Calculated properties

[r2SCAN+rVV10 with independent particles and HSE06's gap, at long wavelengths] NaNbTe2 (P6_3/mmc, #194), gap: HSE06, wavelength: 1064, thickness: 500: index of refraction n(λ → ∞) at the independent-particle level = 3.65, static birefringence Δn (IPA) = 0.853
[PBEsol] Al4Ca4H3Si4 (P3m1, #156): ωln = 11.9 meV, London penetration depth λL in the clean limit = 144 nm, clean-limit coherence length = 558 nm, λ⟨ω²⟩ = 215 meV²
[r2SCAN] As2K3Tl3 (Cmmm, #65): computed band-gap energy = 0.00 eV
[strained cells' levels (r2SCAN, without spin-orbit coupling)] ordered GeTe0.5Se0.5 (R3m, #160), temperature: 600, bands: hse06, carriers: holes, doping: 19: hole deformation potential = 3.5 eV